DFT results

bare InP(001)(2×4) mixed-dimer surface, reaction Al(CH3)3(g) → Al(CH3)2* + CH3* (dissociative adsorption; Al(CH3)2 goes to the P atom and CH3 to the In atom) at the two atoms of one dimer (bare In and bare P), lateral cell area of 2.77 nm² / r²SCAN+rVV10 / length of the new Al-P bond in the product: 2.30 Å / length of the new C-In bond in the product: 2.20 Å